Calculated properties

r2SCAN meta-GGA predicts that Ba2PdPt4As3 (barium palladium platinum arsenide) (space group P-4m2) has a theoretical electronic band gap of 0.00 eV.
HSE06 hybrid DFT predicts that Ce3Ni2Si4 (cerium nickel silicide) (space group C2/m) has a theoretical electronic band gap of 0.00 eV.
HSE06 hybrid DFT predicts that TiCs2Br4F2 (space group C2/m) has a theoretical electronic band gap of 2.83 eV.
r2SCAN meta-GGA gives ScTaP2O12S (space group Cc) a theoretical electronic band gap of 3.78 eV.